Within rev-vdW-DF2, the reaction RuCp2* → Ru(cyclo[CCHCHCHCH])(Cp)* + H* on Ru(0001) precovered with 3.8 NH per nm² (simulation cell of 1.59 nm² in the surface plane) (remark: this method missed its lab check on clean surfaces' barriers; any barrier to entering the layer is left out) is found to have a transition-state energy referenced to the vapor-phase reactant of -0.33 eV.
Within optB88-vdW//rev-vdW-DF2, the reaction Mo(C6H6)(CO)3* → Mo(cyclo[CCHCHCHCHCH])(CO)3* + H* on Mo(110) (remark: the same calculation in rev-vdW-DF2 missed its lab check; it probably has a faster way to split) is found to have a transition-state energy relative to the adsorbed reactant of 1.22 eV and a transition-state energy referenced to the vapor-phase reactant of -3.84 eV.
Within scalar-relativistic r²SCAN, a two-atom system of uncharged Be and Rb in free space (energetically most favorable electronic state identified) is found to have a HOMO level at 0.8 Å separation of -2.86 eV, a HOMO level at 0.9 Å separation of -3.64 eV, a HOMO level at 1 Å separation of -3.53 eV, a HOMO level at 1.1 Å separation of -2.77 eV, a HOMO level at 1.2 Å separation of -2.81 eV and a HOMO level at 1.3 Å separation of -2.85 eV.
Within PBE0-D3(BJ)//ωB97X-D3(BJ), the gas-phase dissociative electron attachment e⁻ + Zr(MeCp)2Me → Zr(MeCp)2 + CH3⁻ (remark: not checked against measurements) is found to have an E_th (thermochemical, 0 K) of 2.93 eV.
Within r²SCAN-D4//ωB97X-D3(BJ), gaseous La(NH2) (name: amidolanthanum) (remark: not checked against measurements) is found to have an adiabatic IP of 5.19 eV, an EA_vert of 0.48 eV, an EA_ad of 0.51 eV and a vertical detachment energy (VDE) of the anion of 0.56 eV.
A vacancy–Ge defect pair (V_Si–Ge_Si) in 4H-carborundum (in the lowest-energy configuration along its migration path) was studied in DFT (r2SCAN) (remark: a rival form or path lies close; the pair may not be bound; the supercell may bias an open shell's anisotropy; not checked against measurements), where its minimum principal component of the elastic dipole tensor, charge state -2, Fermi level at the valence band maximum (positive for expansion) equals 4.4 eV, its intermediate principal double-force moment of the defect (elastic dipole, positive = expansive), charge -2, Fermi level at the top of the valence band equals 5.2 eV and its most positive principal value of the elastic dipole tensor for charge state -2, Fermi level pinned at the VBM (positive for an expansive defect) equals 17.6 eV.
Within r²SCAN+rVV10, the reaction O-H* + Zr(NMe2)4 → O-Zr(NMe2)3* + HNMe2 (Zr(NMe2)4 = tetrakis(dimethylamido)zirconium) on TiN(111), with a full layer of O in the places of the next N, and H on one O in three (0.93 nm² cell) (remark: not checked against measurements) is found to have an E(separated products) − E(separated reactants) of -1.92 eV.
Within r²SCAN+rVV10, the etch step (*Si)(*SiH)SiF2 + HF(g) + NH3(g) → (*SiH)SiF3 + *SiH + NH3(g) (HF breaking the Si-Si back bond, with NH3 as the proton's relay; once the site has reacted with 1 HF) on (110)-oriented silicon in which every top surface atom carries one H atom (periodic slab with a lateral area of 1.25 nm²) is found to have a zero-point correction to the activation barrier (from an intermediate) of -0.01 eV, a transition-state ZPVE relative to that of the separated reactants of 0.24 eV, a ΔZPE for co-adsorption of both molecules prior to reaction of 0.16 eV and a zero-point contribution to ΔE_rxn from separated reactants to separated products of 0.04 eV.
TiCl4 on bare La2O3(0001) in its hexagonal polymorph (associative (non-dissociative) adsorption at 0.83 nm⁻²) was studied in rev-vdW-DF2//r²SCAN+rVV10 (remark: not checked against measurements), where its electronic adsorption energy ΔE_ads, exothermic negative equals -2.34 eV.
An O atom (bonded to 1 Ga and 2 Zn; 2.97 Å from the defect) at an O vacancy holding one H (charge +1; as H on metal; the missing O was bonded to 4 Zn; nearest metals Zn at 1.8 Å, Zn at 1.9 Å, Zn at 1.9 Å, Zn at 2.7 Å and Ga at 3.8 Å) in a-Ga-Zn-O (cation ratio Ga:Zn = 1:5) was studied in LAK on r²SCAN geometries (remark: such values missed their lab check; a learned potential made the glass), where its ¹⁷O quadrupolar coupling constant C_Q equals -3.42 MHz.
Within r²SCAN+rVV10, the reaction N-H* + Ru(EtCp)2 → N-Ru(EtCp)* + EtCpH (Ru(EtCp)2 = bis(ethylcyclopentadienyl)ruthenium) at a full inhibitor layer of CF3COOH (bound by CF3COOH + NH2* → C2O2F3* + NH3; 3.4 per nm²), less one molecule per cell, on a-Si3N4 with 4.3 NH2/nm² and 4.3 NH/nm² (lateral cell area: 1.16 nm²) (remark: not checked against measurements; its edge-sharing tetrahedra may be unusually reactive; one patch of a glass that a learned potential made; the slab has a lower form) is found to have an apparent activation energy relative to the separated reactants of 2.10 eV, an activation barrier from the adsorbed state of 3.01 eV, a transition-state destabilization by the inhibitor (positive if raised), inhibited minus uninhibited surface at their respective best sites of 0.49 eV, a ΔE_r for forming the adsorbed products from the non-interacting reactants of 1.41 eV and an E(separated products) − E(separated reactants) of 2.47 eV.
tetragonal (P42/nmc) HfO2 with Gd on 12.5% of the cation sites and compensating vacancies on 3.12% of the O sites (clamped to the polar phase's (111) plane at +2% biaxial strain, in its own lowest orientation, one quasi-random Hf28Gd4O62 cell) was studied in HSE06 on r²SCAN+rVV10 geometries (remark: not checked against measurements; the tetragonal cell is distorted, and is tetragonal only on average; 4f levels left out), where its calculated E_gap (counting any defect levels) equals 5.88 eV.